Within ωB97M-V//ωB97X-D3(BJ), the gas-phase dissociative electron attachment e⁻ + AuMe(CO) → Au(CO) + CH3⁻ (remark: not checked against measurements) is found to have a thermodynamic threshold energy at 0 K of 3.44 eV.

Within HSE06 on r²SCAN+rVV10 geometries, polar orthorhombic (Pca21) Hf0.5Zr0.5O2 ((001) film at +2% biaxial strain, one quasi-random Hf16Zr16O64 cell, uniform polarization reversal with oxygen crossing the cation planes, through Pbcm) is found to have a calculated band gap (at the transition state) of 5.31 eV.